DFT results

The (Si_Al + Hf_Al) complex in θ-Al₂O₃ (in its lowest form at each charge) was studied in HSE06 (remark: the supercell may bias an open shell's anisotropy; not checked against measurements), where its lowest eigenvalue of the elastic dipole tensor in charge state -1, with the Fermi level at the VBM (positive for lattice expansion) equals 11.2 eV, its second-largest principal value of the elastic dipole tensor Pij at q = -1 with the Fermi level at the valence band edge (positive sign for expansion) equals 16.2 eV and its largest eigenvalue of the defect force-dipole tensor at charge -1, with the Fermi level at the valence band edge (positive when the defect expands the lattice) equals 29.7 eV.